DFT results

We ran r2SCAN+SOC on orthorhombic PdPt$_{3}$Ge$_{2}$ in Pmc2$_{1}$ and found that its calculated E$_{g}$ is 0.00 eV.

We ran mBEEF on a two-dimensional crystal of monoclinic Hf$_{2}$SnSe$_{6}$ in C2/m (N = 2 layers) and found that its calculated E$_{g}$ is 0.78 eV.

We ran HSE06 on the (11-20) surface of AgCu3Al2 in P3m1 (4.1 Å film) and found that its calculated E$_{g}$ is 0.00 eV.

We ran evGW@r2SCAN on BiInRb2I6 in Fm-3m, No. 225 and found that its calculated E$_{g}$ is 1.16 eV.

When a (100) slab of tetragonal CoPt$_{8}$ in I4/mmm (film thickness 4.1 Å) is calculated with PBEsol+DMFT, the calculated E$_{g}$ is 0.00 eV.

We ran HSE06 on tetragonal Ga$_{5}$As$_{3}$Sb$_{2}$ in I$\bar{4}$m2 and found that its calculated E$_{g}$ is 0.69 eV. In experiments on GaAs0.6Sb0.4 (alloy, F-43m), the band gap is 0.95 eV (298 K, E0 transition; flash-evaporated films and bulk samples, optical measurement).

We ran r²SCAN on hexagonal Ag$_{5}$Al in P$\bar{6}$2m and found that its calculated E$_{g}$ is 0.00 eV.

We ran HSE06+D3(BJ) on HfTiZr2Se2Te6 in P1 and found that its calculated E$_{g}$ is 0.00 eV.

When a (100) slab of tetragonal VCr$_{2}$Mn in I4/mmm (film thickness 4.0 Å) is calculated with PBEsol, the calculated E$_{g}$ is 0.00 eV.

When a thin film exposing the (10$\bar{1}$0) face of LaPtPdIn (~8 Å thick, outermost La replaced by Lu) is calculated with HSE06, the calculated E$_{g}$ is 0.00 eV.

When a two-dimensional crystal of monoclinic CoPS$_{3}$ in C2/m (1 monolayer) is calculated with LDA (remark: doubtful: the cells may differ in a second way, such as a distortion that only some of them made, so their differences needn't come from the stated change), the calculated E$_{g}$ is 0.00 eV.

When a two-dimensional crystal of rhombohedral Sb$_{3}$Se$_{4}$ in R$\bar{3}$m (1 monolayer) is calculated with MS0, the calculated E$_{g}$ is 0.00 eV.

We ran HSE06 on a (110) slab of tetragonal Y$_{3}$Au$_{2}$Zn in P4/mmm (film thickness 5.0 Å) and found that its calculated E$_{g}$ is 0.00 eV.

We ran HSE06 on a (010) slab of orthorhombic Sc$_{3}$GaAlN$_{5}$ in Imm2 (film thickness 4.4 Å) and found that its calculated E$_{g}$ is 2.33 eV.

We ran r²SCAN on a (100) slab of monoclinic Sc$_{5}$Co in C2/m (film thickness 5.1 Å) and found that its calculated E$_{g}$ is 0.00 eV.

When tetragonal CaCoNiGe$_{2}$ in I$\bar{4}$m2 is calculated with HSE06, the calculated E$_{g}$ is 0.00 eV.